Simulation summary

According to DFT-r2SCAN, tetragonal Hf3 Ni6 Si8 (space group #123) has a density of 7.96 g/cm3, an energy above the convex hull of competing phases of 4 meV/atom, an energy of cohesion of 5.65 eV per atom and a DOS(E$_F$) of 0.43 per eV per atom.

According to the study of adsorption in BEEF-vdW (on RPBE's structures), a (10$\bar{1}$4) slab of rhombohedral As2 Lu1 Sc1 (space group #166) (slab: large) has a BEEF-vdW ensemble uncertainty in the O adsorption energy of 0.30 eV.

At the DFT-r2SCAN level, triclinic Mn1 Si15 Ta48 (space group #1) shows a density of 14.09 g/cm3, an energy above the convex hull of competing phases of 81 meV/atom, an energy of cohesion of 7.49 eV per atom and a DOS(E$_F$) of 0.51 per eV per atom.

At the DFT-r2SCAN level, cubic Hf3 Nb1 O1 (space group #221) shows a density of 12.24 g/cm3, an energy above the convex hull of competing phases of 80 meV/atom, an energy of cohesion of 6.81 eV per atom and a DOS(E$_F$) of 0.48 per eV per atom.

At the DFT-r2SCAN level, rhombohedral Nb4 O13 Pb3 (space group #160) shows a density of 6.66 g/cm3, an energy above the convex hull of competing phases of 9 meV/atom and an energy of cohesion of 6.03 eV per atom.

At the DFT-r2SCAN level, Ru5Os3PdPt (space group R3m) shows a modulus of elasticity in shear of 169 GPa and a Young's modulus E of 432 GPa.

According to DFT-r2SCAN, hexagonal Mg1 Rh2 Zr1 (space group #194) has a modulus of elasticity in shear of 45 GPa and a Young's modulus E of 121 GPa.

At the the study of doping limits (r2SCAN, against HSE06's band edges) level, SrMgPF (space group P4/nmm) shows an E$_F$ − E$_V$ at the p-type doping limit of 0.33 eV and an n-type pinning energy below the CBM of -0.13 eV.

According to r2SCAN+rVV10, tetragonal Cs2 F2 Gd1 H4 Na1 (space group #139) (remark: the magnetic order is undecided) has a net magnetic moment μ of 0.70 μB per atom.

At the DFT-r2SCAN level, a (01$\bar{1}$2) slab of delafossite CuGaO$_2$ (on: cation) shows a H$_2$O adsorption energy at a metal or metalloid cation site of -0.69 eV, a NH$_3$ adsorption energy at a metal or metalloid cation site of -0.92 eV and a H$_2$O adsorption energy minus NH$_3$ adsorption energy on a metal/metalloid cation of 0.23 eV.

According to r2SCAN+U+rVV10, La5W2O12 (space group C2/m) has a density of 7.20 g/cm3 and an energy above the convex hull of competing phases of 23 meV/atom.

At the DFT-r2SCAN level, orthorhombic ordered Zn$_2$Ga$_{0.5}$Al$_{0.5}$AsSe$_2$ (space group #25) shows a net magnetic moment μ of 0.00 μB per atom.

According to BEEF-vdW against the same mixture relaxed again, triclinic B7 Cl1 Cu16 In8 Pb1 Se31 (space group #1) (compare: mixture) has a ΔE vs. competing-phase mixture (BEEF-vdW) of 75 meV/atom.

According to DFT-r2SCAN, tetragonal Ir1 O6 Os2 (space group #136) has a density of 11.60 g/cm3, an energy above the convex hull of competing phases of 1 meV/atom, an energy of cohesion of 5.53 eV per atom and a DOS(E$_F$) of 0.48 per eV per atom.

According to r2SCAN+rVV10, a (11$\bar{2}$0) slab of trigonal Au3 Cs2 Cu3 S4 (space group #164) has a surface energy γ of 0.42 J m⁻².

At the DFT-PBEsol level, a (1 1 2) slab of orthorhombic Al5 Mo7 N14 (space group #63) shows a surface energy γ of 2.57 J m⁻².

According to r2SCAN+rVV10, hexagonal Ba2 Cl2 P1 Rb1 (space group #194) has a ΔH$_f$ of -2.08 eV per atom.

At the r2SCAN+rVV10 level, a (0 0 1) slab of triclinic ordered Hf$_{0.25}$Ti$_{0.75}$O$_2$ (space group #2) shows an E$_{vac}$ − E$_{VBM}$ of 7.04 eV.

At the DFT-HSE06 level, orthorhombic Ag1 Bi1 Cu1 S4 Sb1 (space group #31) shows a calculated VBM–CBM gap of 1.56 eV.

At the the study of adsorption in BEEF-vdW (on RPBE's structures) level, a (0 0 1) slab of orthorhombic ordered Mo$_4$Ga$_{1.25}$Al$_{1.75}$B$_4$ (space group #35) (slab: large) shows a BEEF-vdW ensemble uncertainty in the H adsorption energy of 0.10 eV.

According to DFT-HSE06, LiTiSiO4 (space group P4122) has a V/N of 9.4 A^3/atom.

According to DFT-r2SCAN, tetragonal Be1 F4 Hg1 (space group #88) has a density of 7.07 g/cm3, an energy above the convex hull of competing phases of 8 meV/atom and an energy of cohesion of 3.85 eV per atom.

According to DFT-r2SCAN, orthorhombic Rh2 W1 (space group #71) has an average vacancy-set energy of 2.46 eV.

At the HSE06, as a correction to r2SCAN+rVV10 level, a (1 0 0) slab of orthorhombic La1 O3 Rh1 (space group #62) (remark: about 0.5 eV more on a face of like energy) shows an E$_{vac}$ − E$_{VBM}$ (HSE06) of 5.28 eV and a depth of the HSE06 conduction band edge below the vacuum level at the most stable surface of 3.12 eV.

At the DFT-r2SCAN level, rhombohedral In1 Ni3 S2 Sn1 (space group #166) shows an incompressibility of 87 GPa.

According to DFT-r2SCAN, MgZn5BeAl10GeO24 (space group Cm) has an incompressibility of 208 GPa.

At the r2SCAN+U (on a learned potential's structures, which DFT didn't relax again where its forces were small, with any size correction from that potential's own relaxations) level, triclinic Al4 Ga3 Mn1 O12 (space group #2) (ion: Cu, by: interstitial, directions: 1) (remark: here with no correction for the supercell's size) shows an E$_m$ (Cu_i, lowest-barrier path) of 1.37 eV.

At the DFT-r2SCAN level, cubic Ge2 In2 O7 (space group #227) shows a modulus of elasticity in shear of 98 GPa and a Young's modulus E of 257 GPa.

According to DFT-r2SCAN, a (0 0 1) slab of orthorhombic Ge2 S8 Sc8 Th1 (space group #63) has a surface energy γ of 0.94 J m⁻².

According to HSE06+D3, tetragonal Ag1 Be1 Cu1 Si1 Te4 (space group #82) has a calculated VBM–CBM gap of 1.78 eV.

At the r2SCAN+rVV10 level, monoclinic ordered W$_{0.6}$Mo$_{0.4}$O$_3$ (space group #11) shows a V/N of 12.3 A^3/atom.

According to DFT-r2SCAN, triclinic Cl1 I18 Ir1 Li2 O14 Y14 (space group #2) has a density of 5.10 g/cm3, an energy above the convex hull of competing phases of 56 meV/atom and an energy of cohesion of 5.26 eV per atom.